Simulation summary

[r2SCAN + harmonic transition-state theory] a Si dangling bond (backed by two Si and one Ge) near the interface of HfO2/SiO2 on Si0.75Ge0.25(001) strained to Si, 0.4 Å into the Si0.75Ge0.25 from interface 1, the upper (001) face of Si0.75Ge0.25 against SiO2, total charge 0, reaction: Si-H → bare Si + H in a nearby bond (remark: one path at one site in one model; the products have a lower arrangement; only H's modes are counted; no tunnelling; the same calculation in HSE06 missed its lab check): k_H/k_D for the reverse reaction at 125 °C = 2.0, k_H/k_D for the reverse reaction at 400 °C = 1.6